With r2SCAN on HSE06 geometries, we obtain for a pair made of tin at a substitutional site and gold at a substitutional site in elemental silicon (charge +1, spin 1, about C3v symmetry, nucleus: Si with 3 Si at 2.34 to 2.37 Å and 1 Sn at 2.54 Å, 4.24 Å from the atom with the most spin, mean of 3 alike) (remark: the ground state is unsure) a net spin on the atom (in its Voronoi cell) of 0.024 electrons.
Calculations on a pair made of a niobium substitutional on hafnium and a carbon substitutional on oxygen in monoclinic hafnium dioxide (P21/c) (charge +3, on the O site with 3 Hf at 2.04 to 2.14 Å, atom: C with 2 O at 1.50 Å, 1 Nb at 2.02 Å and 2 Hf at 2.38 to 2.79 Å, part of the defect) with HSE06 ΔSCF on r2SCAN geometries (remark: such values missed their lab check) yield a core-level C 1s binding-energy shift (relative to interstitial C at charge +4) of -5.60 eV.
Calculations on a pair made of an oxygen self-interstitial and a silicon substitutional on lanthanum in A-type lanthanum(III) oxide (charge +2, spin 1/2, about Cs symmetry, nucleus: O with 1 O at 1.32 Å and 2 La at 2.59 Å, part of the defect and with the most spin) with r2SCAN on HSE06 geometries yield a quadrupole coupling eQVzz/h of ¹⁷O of 15.9 MHz and a net spin on the atom (in its Voronoi cell) of 0.519 electrons.
With LAK on r2SCAN geometries, we obtain for an H atom (neighbours Ga at 1.66 Å (which has 3 O), Ga at 1.78 Å (4 O); nearest O at 2.60 and 2.62 Å) at an O vacancy holding one H (charge +1; as H on metal; the missing O was bonded to 3 Ga; nearest metals Ga at 1.7 Å, Ga at 2.1 Å, Ga at 2.2 Å, Ga at 3.4 Å and Ga at 3.6 Å) in amorphous indium-gallium oxide (1:5 In:Ga) (remark: such values missed their lab check, which had only other elements; a learned potential made the glass; the structure isn't a minimum in HSE06) a quadrupole coupling C_Q of ²H of 0.080 MHz and a field-gradient asymmetry η of 0.26.
With harmonic transition-state theory on r2SCAN+rVV10//rev-vdW-DF2, we obtain for the dissociation of adsorbed OCHC(C)CHO into adsorbed CHC(C)CHO and O on Ir(100) (remark: the same calculation in rev-vdW-DF2 missed its lab check on barriers) a log10 of the forward rate constant in s⁻¹ (200 °C) of -1.9, a log10 of the forward rate constant in s⁻¹ (300 °C) of 0.8, a log10 of the forward rate constant in s⁻¹ (400 °C) of 2.8 and a log10 of the backward rate constant in s⁻¹ (300 °C, per site at unit coverages) of 5.0.
With DFT (r2SCAN), we obtain for iron at a substitutional site in zirconium (P63/mmc) a magnetic moment of Fe of 3.19 μB, a relaxation volume of -11.1 Å³ and a shortest Fe-Zr distance of 3.11 Å.
With rev-vdW-DF2, we obtain for the reaction Ni(tmeda)* → Ni(CH3N(CH3)CH2CHN(CH3)CH3)* + H* on Ni/Si-terminated NiSi(010) (axes b < a < c) (tmeda: tetramethylethylenediamine) (remark: this method missed its lab check; the barrier may be too low, as DFT didn't follow the whole path; the barrier may be far too high, as the path may not begin at the reactant's lowest pose) an activation barrier from the adsorbed reactant of 1.26 eV.
Calculations on one-OH-one-H-per-dimer Ge(100)-(2×1) with all OH on the same side of the row, after 1.6 nm⁻² of the OH is displaced by Cl (cell area 1.28 nm²) with r2SCAN+rVV10 yield a number of broken back bonds in the cell of 0.
With hybrid DFT (HSE06), we obtain for near-interface Al_Si in SiO2/4H-SiC (polar faces) (1.3 Å into the amorphous SiO2 from interface 2, the C face, (000-1), of 4H-SiC against SiO2, at a site bonded to 1 C + 3 O) (remark: one site in one model; this method missed its lab check) an isotropic C-13 hyperfine coupling of the atom with the most spin (charge state 0) of 44.8 MHz.
Calculations on an O atom (bonded to 3 Ga at 1.88 to 1.89 Å) in amorphous phase of In-Ga-Zn-O with 2:3:1 cation stoichiometry (pristine, quenched model 3) with DFT (r2SCAN) (remark: such values missed their lab check; a learned potential made the glass) yield a quadrupole coupling C_Q of ¹⁷O of 5.60 MHz and a field-gradient asymmetry η of 0.30.
Calculations on beryllium diffusing by the vacancy mechanism in AlNTi2 (P63/mmc) (Al-site substitutional–vacancy pair, vacancy also on the Al site) with DFT (r2SCAN) yield a magnetic moment of Be (at the transition state) of 0 μB, a relaxation volume (at the transition state) of -0.9 Å³, a shortest Be-Ti distance (at the transition state) of 2.76 Å and a shortest Be-Al distance (at the transition state) of 2.84 Å.
With PBE0-D3(BJ)//ωB97X-D3(BJ), we obtain for the product complex of the gas-phase protolysis MnCp2 + HI → MnCpI + CpH (sextet) (remark: not checked against measurements; a ground state's spin is unsure) an enthalpy at 298 K relative to the separated reactants of -107.3 kJ/mol.
Calculations on a Zn atom (bonded to 4 O at 1.92 to 1.96 Å) in amorphous phase of In-Ga-Zn-O with 3:2:1 cation stoichiometry (pristine, quenched model 7) with DFT (r2SCAN) (remark: such values missed their lab check; a learned potential made the glass) yield a quadrupole coupling C_Q of ⁶⁷Zn of 7.9 MHz and a field-gradient asymmetry η of 0.75.
Calculations on an O atom (bonded to 1 In, 1 Ga and 1 Zn; 2.23 Å from the defect) at an O vacancy with one H 4.0 Å away (charge -1; as H on metal; the missing O was bonded to 1 In, 1 Ga and 1 Zn; the metals nearest to the vacant site are Ga at 1.4 Å, In at 1.7 Å, Zn at 2.2 Å, Zn at 3.3 Å and In at 3.5 Å) in amorphous form of InGaZnO4 with DFT (r2SCAN) (remark: such values missed their lab check; a learned potential made the glass; metals trap two of the electrons, and in HSE06 such forms are almost never as stable as charge +1) yield a quadrupole coupling C_Q of ¹⁷O of 5.56 MHz and a field-gradient asymmetry η of 0.72.
With r2SCAN+rVV10, we obtain for one O atom on free-standing graphene with a trivacancy (remark: r2SCAN+rVV10 missed the one such barrier measured; an electronic state is unsure; the atom falls into the opening, which then holds it; a hop in from further out wasn't calculated; leaving the opening costs more) a barrier to pass through the sheet from where it lands of 0.00 eV.
Calculations on a pair made of antisite gallium on the arsenic sublattice and antisite gallium on the arsenic sublattice in gallium(III) arsenide (charge 0, spin 1, about Cs symmetry, nucleus: Ga with 3 As at 2.44 to 2.45 Å and 1 Ga at 2.57 Å, 2.57 Å from the atom with the most spin, mean of 2 alike) with DD-PBE0 on HSE06 geometries (remark: the ground state is unsure; the isotropic part lacks core polarization) yield an isotropic ⁶⁹Ga hyperfine coupling a of 150 MHz and an axial ⁶⁹Ga hyperfine coupling b (A∥ = a + 2b) of 30.4 MHz.
Calculations on the aqueous cleavage of the Mo-O bond of MoO2(OH)-OMoO2OH (a cluster model of MoO3) by H3PO4 (no further explicit waters, etchant at 1 mol/L, a path on which the metal first binds the new group) with r2SCAN-D4/SMD//B3LYP-D4 (remark: this method missed its lab check; the change with temperature is unreliable; the metal has fewer neighbors than in many solids, so may react far more easily than its film; the metal may hold too few waters; ωB97M-V's barriers on metals are below measured ones; forms with a further bridge, which can be much lower, were left out) yield a log10 of the Eyring rate per bond in s⁻¹ (80 °C, 1 mol/L of etchant) of 7.6 and a log10 of the Eyring rate per bond in s⁻¹ (160 °C, 1 mol/L of etchant) of 6.8.
Calculations on a pair made of a gallium substitutional on hafnium and a fluorine substitutional on oxygen in hafnium zirconate (Pc) (polar orthorhombic phase, Hf and Zr in alternate (001) planes, charge -1, spin 1/2, on the O site with 2 Hf and 1 Zr at a mean 2.11 Å, about C1 symmetry, nucleus: Hf with 7 O at 2.04 to 2.26 Å, 3.5 Å from the atom with the most spin) with PBEsol on HSE06 geometries (remark: this charge is never the stable one; the isotropic part lacks core polarization) yield an isotropic ¹⁷⁷Hf hyperfine coupling a of 6.15 MHz and an axial ¹⁷⁷Hf hyperfine coupling b (A∥ = a + 2b) of 0.59 MHz.
With harmonic transition-state theory on r2SCAN+rVV10//rev-vdW-DF2, we obtain for the reaction C2H2* → 2 CH* on Ru/Si-terminated CsCl-type RuSi(110) precovered with 14.4 Si per nm² (A = 0.97 nm²) (remark: the same calculation in rev-vdW-DF2 missed its lab check on clean surfaces' barriers; the surface itself rearranges; an adsorbed state may be short-lived; the barrier may be too high, as the path starts above the reactants' lowest state) a log10 of the forward rate constant in s⁻¹ (200 °C) of -6.2, a log10 of the forward rate constant in s⁻¹ (300 °C) of -2.7, a log10 of the forward rate constant in s⁻¹ (400 °C) of -0.3 and a log10 of the backward rate constant in s⁻¹ (300 °C, per site at unit coverages) of -11.4.
With DFT (r2SCAN), we obtain for an oxygen-site vacancy in bromellite (beryllia) (total spin moment of 1 μB in the +1 charge state and 0 μB in the 0 charge state) a mass-weighted displacement ΔQ between the charge states (+1/0) of 1.43 amu^½ Å and a largest displacement of an atom between the charge states (+1/0) of 0.27 Å.
Calculations on palladium (Fm-3m) (sheared along [-1-12] on (111), cell otherwise free to relax) with DFT (PBEsol) yield a true shear stress (at 1.4% shear strain) of 0.54 GPa, a true shear stress (at 3.5% shear strain) of 1.46 GPa and a true shear stress (at 7% shear strain) of 3.05 GPa.
Calculations on a ligand-transfer intermediate in the gas-phase reaction Nb(CH3)3F2 + Al(CH3)3 → Nb(CH3)4F + Al(CH3)2F (on the singlet surface, new bonds made with the old ones still present) with ωB97X-D3(BJ) yield a Al-F distance (bond that the reaction forms) of 1.82 Å and a Al-F Mayer bond order (bond that the reaction forms) of 0.53.
With RPBE//rev-vdW-DF2, we obtain for RuCl2(CO)3(ads) → RuCl(CO)3(ads) + Cl(ads) on Ru(0001) at a NH precoverage of 7.9 nm⁻² (A = 1.02 nm²) (remark: the layer rearranges into a higher form than its reference, and a lower one may exist; the barrier may be too high, as the path starts above the reactants' lowest state) an activation barrier from the adsorbed reactant of 0.50 eV.
With HSE06 on r2SCAN+rVV10 geometries, we obtain for antipolar orthorhombic (Pbca) Hf0.5Zr0.5O2 doped with 6.25 cat.% Al, charge-compensated by oxygen vacancies on 1.56% of the O sites (+1% biaxial strain relative to the polar phase's (001) plane, lowest-energy orientation for this phase, one Hf15Zr15Al2O63 SQS cell) (remark: not checked against measurements) a computed band gap (counting any defect levels) of 5.3 eV.
With LAK on r2SCAN geometries, we obtain for an O atom (bonded to 1 Ga and 3 Zn; 3.89 Å from the defect) at an O vacancy (charge +2; the missing O was bonded to 1 Ga and 3 Zn; nearest metals Zn at 2.5 Å, Zn at 2.7 Å, Zn at 2.8 Å, Zn at 2.9 Å and Ga at 3.0 Å) in amorphous gallium-zinc oxide (1:2 Ga:Zn) (remark: such values missed their lab check; a learned potential made the glass; includes a lasting rearrangement of the glass) a quadrupole coupling C_Q of ¹⁷O of -3.28 MHz.
Calculations on a nickel substitutional on boron in zinc-blende boron nitride (total spin moment of 2 μB in the -1 charge state and 1 μB in the -2 charge state) with hybrid DFT (HSE06) yield a mass-weighted displacement ΔQ between the charge states (-1/-2) of 0.64 amu^½ Å and a largest displacement of an atom between the charge states (-1/-2) of 0.06 Å.
Calculations on the etch step (*Ge)2(*SiH)Ge• + NF3(g) → (*Ge)2(*SiH)GeF + NF2(g) (the dangling bond taking F from NF3) on dimerized Si0.5Ge0.5(100)-(2×1) with all dimer atoms singly capped by hydrogen (in-plane cell area of 1.22 nm²) with transition-state theory on HSE06-D3(BJ)//r2SCAN+rVV10 with a ωB97M-V cluster correction (remark: r2SCAN+rVV10 missed its lab check on barriers; one random arrangement of the alloy; semilocal DFT tends to lower or remove radicals' barriers) yield a log10 of the rate of crossing the barrier in s⁻¹ (from the gas at 1 Torr, per free site, 25 °C) of -2.4, a log10 of the rate of crossing the barrier in s⁻¹ (from the gas at 1 Torr, per free site, 250 °C) of 0.0, a log10 of the rate of crossing the barrier in s⁻¹ (from the gas at 1 Torr, per free site, 600 °C) of 1.6 and a log10 of the rate constant of crossing the barrier in s⁻¹ (from the adsorbed state, 25 °C) of 6.1.
With B3LYP-D4/C-PCM, we obtain for the third transition state in the aqueous cleavage of the Si-N bond of Si(NHSiH3)2(NH2)-NHSiH3 (a cluster model of silicon nitride) by H3PO4 with H3O⁺ (3 further explicit waters, etchant at 1 mol/L, its parts already together, associative path; at this point: Si-N breaks) a Si-N distance (bond to the leaving group) of 2.597 Å and a magnitude of the imaginary frequency of 125 cm-1.
Calculations on the reaction Si(SiH3)(OH)2-SiH3 + HF2⁻ (Si-Si cleavage, aqueous, Si cluster model) (associative pathway, 2 additional explicit waters, etchant concentration 1 mol/L) with ωB97M-V/SMD//B3LYP-D4 (remark: this method missed its lab check) yield a gas-phase electronic part of the Gibbs energy barrier at 25 °C of -66.2 kJ/mol, a continuum solvation part of the Gibbs energy barrier at 25 °C of 60.2 kJ/mol, a zero-point part of the Gibbs energy barrier at 25 °C of 7.5 kJ/mol, a thermal enthalpy part of the Gibbs energy barrier at 25 °C of 0.1 kJ/mol and an entropic (-TΔS) part of the Gibbs energy barrier at 25 °C of 50.1 kJ/mol.
With HSE06-D3(BJ)//r2SCAN+rVV10, we obtain for the reaction Ca* + 2 F* + TMEDA(g) → Ca vacancy + CaF2(TMEDA)(g) (TMEDA = tetramethylethylenediamine) at a top Ca atom (originally bonded to 7 F) on CaF2 surface with (111) orientation (cell area 1.52 nm²) (remark: not checked against measurements) an overall reaction energy per atom removed of 4.72 eV.
Calculations on acetylacetone (enol) adsorbed on fluorinated bixbyite Y2O3(111), with 9.3 F per nm² (coverage 0.52 per nm², reacted: split into C5H7O2 (on Y) and H (on O), 1 O-H bond opened) with RPBE-D3//r2SCAN+rVV10 (remark: not checked against measurements; one of several forms of this termination; other products may be lower) yield a reactive adsorption energy from the gas (negative if exothermic) of -1.14 eV.
Calculations on a niobium substitutional on silicon in pentatitanium trisilicide (P63/mcm) with RPBE on r2SCAN geometries (remark: not checked against measurements) yield a solution energy (against bulk Nb and bulk Si) of 3.38 eV.